Calculated properties

AM05 predicts that Rb2Al2Se3S in Pm, no. 6 (remark: doubtful: it includes the strain energy of another functional's geometry) has a mixing enthalpy with respect to Ama2 RbAlS2 and Ama2 RbAlSe2 of -1.070 meV/atom.